First-principles data

rhombohedral AgLi2SbBr6 (No. 146); r2SCAN+rVV10; electron effective mass m*: 1.20 m_0